Calculated properties

rVV10 gives a W_V center in 1T-VS2 (on 1 of 9 sublattice sites) a ΔE_sub of 0.9 eV.

r2SCAN+SOC gives a Pb_Sn center (site 3 of 3) in Sn4AlAg3Ca2 (space group C222) (on 1 of 12 sublattice sites) (remark: doubtful: it includes the strain energy of another functional's geometry) a ΔE_sub of 0.4 eV.

r2SCAN predicts that an Al_Ge center (site 9 of 12) in ordered Sn0.0625Ge0.75Si0.1875 (space group Pm) (on 1 of 24 sublattice sites) has a ΔE_sub of 0.4 eV.

SOGGA11 predicts that Sb substituting for Sn in Ti2ZnSn (space group P4/mmm) (1 in 8) has a ΔE_sub of 0.0 eV.

HSE06 predicts that an Al_Hg center (site 2 of 2) in ordered Cd0.2Hg0.8Te (space group Cm) (on 1 of 12 sublattice sites) (remark: doubtful) has a ΔE_sub of -0.1 eV.

HSE06+D3(BJ) predicts that Sb substituting for Se (site 2 of 2) in 4Hb-TaSe2 (space group P63/mmc) (1 in 32) (remark: doubtful: the cells may differ in a second way, such as a distortion that only some of them made, so their differences needn't come from the stated change) has a ΔE_sub of 2.1 eV.

HSE06 predicts that Li substituting for Zn in Ca3Cu2Zn2Sb4 (space group P-3m1) (1 in 6) has a ΔE_sub of -0.6 eV.

PBEsol predicts that a P_Te center in LaCsTe2 (space group R-3m) (on 1 of 14 sublattice sites) has a ΔE_sub of 2.3 eV.

PET-OMat-S (machine-learned potential) gives an Ag_Ni center (site 2 of 7) in Ni7CoGe4 (space group Pm) (on 1 of 14 sublattice sites) a ΔE_sub of 1.6 eV.

r2SCAN+SOC predicts that a Mo_Ti center (site 2 of 3) in Al2WTi3C2 (space group P3m1) (on 1 of 12 sublattice sites) has a ΔE_sub of 0.9 eV.

optB88-vdW predicts that a Ru_Rh center (next to 12 Rh) in Rh7Y (space group Fm-3m) (on 1 of 28 sublattice sites) (remark: doubtful: it includes the strain energy of another functional's geometry) has a ΔE_sub of 0.1 eV.

PBEsol gives Pb substituting for Nb in NbCrN (space group P4/nmm) (1 in 8) a ΔE_sub of 6.7 eV.

PET-OMat-S (machine-learned potential) gives an In_Mg center in AgMg2Ca3 (space group P4/mmm) (on 1 of 8 sublattice sites) a ΔE_sub of -1.0 eV.

HSE06 predicts that a Cl_Te center (site 5 of 5) in ordered ZnSe0.375Te0.625 (space group P3m1) (on 1 of 15 sublattice sites) (remark: doubtful: it includes the strain energy of another functional's geometry) has a ΔE_sub of 0.9 eV.

r2SCAN+SOC predicts that Sn substituting for In (4-fold site) in CaIn5O8 (space group F-43m) (1 in 20) (remark: doubtful) has a ΔE_sub of 0.6 eV.

r2SCAN gives Li substituting for Zn (site 3 of 3) in La2CuZn4Ga3 (space group C222) (1 in 12) a ΔE_sub of 0.6 eV.